When the reaction AlMe2(OiPr) → AlC4H10O* + CH3* (AlMe2(OiPr) = isopropoxodimethylaluminium) on a-SiO2 with an OH site density of 4.1 sites/nm² (simulation cell cross-section 1.45 nm²) is calculated with r2SCAN+rVV10 (remark: not checked against measurements; one patch of a glass that a learned potential made; the slab has a lower form), the reaction energy from the separated reactants to the adsorbed products is -2.13 eV.
We ran ωB97M-V/SMD//B3LYP-D4 on the third transition state in the aqueous oxidation of the In-P bond of In(OH)2(H2O)-PH2 (a cluster model of InP) by H2O2 with H3O⁺ (3 further explicit waters, etchant at 1 mol/L, its parts already together, multistep oxidation; at this point: In-O forms) and found that its Wiberg bond index of the In–P bond to the leaving group is 0.60, its IAO-derived charge of the indium center is 1.42 e, its IAO partial charge of the leaving phosphorus atom is 0.78 e and its WBI(In–O, forming) is 0.10.
When SnIrY in Pnma, No. 62 (r2SCAN-relaxed structure, b < a < c) is calculated with r2SCAN + SOC, the G/A (ballistic) across (111) is 0.417 ×10¹⁵ S/m².
We ran ωB97X-D3(BJ) on gaseous Mo(PhEt)2⁺ (doublet, cation of: bis(ethylbenzene)molybdenum) and found that its Hirshfeld atomic charge of Mo is 0.43 e, its Hirshfeld charge on each ethylbenzene ligand is 0.29 e, its unpaired spin population on molybdenum from Hirshfeld analysis is 0.85 and its Hirshfeld spin population on each ethylbenzene ligand is 0.08.
When an extra Ru atom in fluorosilicate glass (SiOF) with 7% F (net charge 0, mean of the cells) is calculated with DFT-r2SCAN (remark: not checked against measurements; the glass is a bond-switching model), the effective migration barrier over 10 Å, measured from the lowest site is 1.14 eV.
We ran ωB97X-D3(BJ) on gaseous GeMe2(OMe)⁺ (singlet, cation of: methoxodimethylgermanium) and found that its ZPE correction is 3.160 eV.
When MoOCl4 adsorbed on a full inhibitor layer of butanal (bound by butanal → C4H7O* + ½ H2; 5.9 per nm²) on clean (110) facet of Mo (simulation cell cross-section 1.54 nm²) is calculated with transition-state theory on rev-vdW-DF2//r2SCAN+rVV10 (remark: not checked against measurements; each molecule is taken to wait as the bound ion; the adsorbed precursor is ionized, so this holds only at about one per cell; with estimated vibrations), the Arrhenius desorption activation energy of the intact molecule at 400 °C is 1.52 eV, the lg(k_des/s⁻¹), molecular desorption, T = 250 °C is 1.9, the lg(k_des/s⁻¹), molecular desorption, T = 400 °C is 5.2 and the lg(k_des/s⁻¹), molecular desorption, T = 550 °C is 7.3.
When a 4-layer stack of InSe in AbbA BccB CbbC BccB stacking (sites lettered from the bottom, anions in capitals) is calculated with optB86b-vdW (remark: not checked against measurements), the lattice constant set equal to that of the freestanding monolayer is 4.022 angstrom, the areal binding energy per interlayer interface is 18.61 meV Å⁻², the ΔV (top vacuum − bottom vacuum) is -9.1 mV and the out-of-plane polarization P_2D (positive upward) is -0.081 pC/m.
When an In atom (bonded to 6 O; 2.76 Å from the defect) at an O vacancy holding two H (charge 0; as two H on metals; the missing O was bonded to 1 In and 2 Ga; nearest metals Ga at 1.9 Å, Ga at 2.0 Å, In at 2.3 Å, In at 3.2 Å and Ga at 3.2 Å) in amorphous oxide of In and Ga in the atomic ratio 3:1 is calculated with DFT-r2SCAN (remark: such values missed their lab check, which had only other elements; a learned potential made the glass), the C_Q (e²qQ/h) of ¹¹⁵In is -202 MHz and the electric field gradient asymmetry parameter is 0.48.
We ran r2SCAN+rVV10 with HSE06 band edges on a H interstitial defect (H_i) in 2H-WSe2 (remark: not checked against measurements) and found that its ZPL position for hole capture by a center of charge 0 is 1.17 eV, its lattice reorganization energy λ (h⁺ capture, initial q = 0) is 0.19 eV, its avg. phonon energy (h⁺ capture at q = 0) is 27 meV, its S (Huang–Rhys, lower bound) for h⁺ capture at q = 0 is 6.9, its classical activation barrier to radiationless hole capture at a centre of charge 0 is 1.29 eV and its PL FWHM (300 K, hole capture, initial charge 0) is 0.24 eV.
We ran RPBE//r2SCAN+rVV10 on the reaction Cl* + H* → HCl(g) (recombinative desorption) at the two atoms of one dimer (Si-Cl and Si-H) on otherwise H-covered Si(001)-2×1, with one Sb atom in the nearest like top site that isn't bonded to the site (no H on Sb, 2.36 nm² cell) (remark: r2SCAN+rVV10 missed its lab check on barriers; the saddle may be that of another motion) and found that its activation energy is 2.53 eV, its Eb,rev referenced to the adsorbed products is -0.01 eV and its overall reaction barrier, maximum energy rise from any state to a subsequent state, including product desorption is 2.54 eV.
We ran rev-vdW-DF2//r2SCAN+rVV10 on the reaction Ru(tmm)(CO)3 → RuC7H6O3* (in which its C bonds to the surface's N; Ru(tmm)(CO)3 = tricarbonyl(trimethylenemethane)ruthenium) on clean TiN (100) facet (simulation cell cross-section 1.16 nm²) (remark: not checked against measurements) and found that its reaction energy from the separated reactants to the adsorbed products is -0.96 eV.